First-principles data

Formula; Space group; System; Method; Remark; Result
ferroelectric orthorhombic hafnia; -; F incorporated on the O sublattice neighboring La incorporated on the Hf sublattice; DFT-r2SCAN; the host may rearrange around F_O–La_Hf(+2); transition level above valence band (+2/+1) -0.12 eV
InAs0.511P0.489; No. 216; random mixed crystal; r2SCAN+rVV10; -; volume 26.8 Å³/atom
orthorhombic lutetium molybdate; -; Mg incorporated on the Lu sublattice; r2SCAN with HSE06 band edges; -; "zero phonon line (electron capture at charge 0) 4.00 eV; relaxation energy (electron capture at charge 0) 0.96 eV; mean phonon energy (electron capture at charge 0) 77 meV; lower bound on the Huang Rhys factor (electron capture at charge 0) 12.4; classical barrier to nonradiative capture (electron capture at charge 0) 2.40 eV; emission peak if radiative (electron capture at charge 0) 3.04 eV"
cubic CdPd3O4; No. 223; (110) slab, PdO2 termination above Pd; DFT-r2SCAN; -; work function 5.94 eV
rhombohedral Mg3TeO6 (magnesium orthotellurate); No. 148; neutral O monovacancy, 18f site at (0.03, 0.19, 0.88), O-rich conditions; DFT-r2SCAN; -; defect formation energy 3.82 eV
ordered zinc blende SiGe; -; Sb diffusing interstitially, 1- charge state; DFT-HSE06; -; migration barrier (within the (1 -1 -1) plane) 0.94 eV
tetragonal Sc4SiSe3; No. 139; (001) slab, Sc2SiSe termination above Sc; DFT-r2SCAN; -; work function 3.64 eV
cubic Ti4O3N; No. 221; (100) slab, Ti2ON termination above Ti2O2; DFT-r2SCAN; -; work function 2.52 eV